Simulation summary

Within LAK on r2SCAN geometries, a Ga atom (bonded to 4 O; 4.00 Å from the defect) at an O vacancy (charge 0; the missing O was bonded to 3 In; nearest metals In at 1.8 Å, In at 1.9 Å, In at 2.3 Å, Ga at 3.2 Å and Zn at 3.6 Å) in a-InGaZnO4 at a low density of 4.75 g/cm³ (remark: such values missed their lab check; a learned potential made the glass) is found to have a C_Q (e²qQ/h) of ⁷¹Ga of 11.2 MHz.